{"compound": "Y₆CrTe₂", "space_group": "#189", "method": "r²SCAN+rVV10", "largest sphere-integrated spin magnetic moment [μ_B]": 3.50}
{"compound": "BiPd₂F₈", "space_group": "#12", "method": "r²SCAN+rVV10", "largest sphere-integrated spin magnetic moment [μ_B]": 0.30}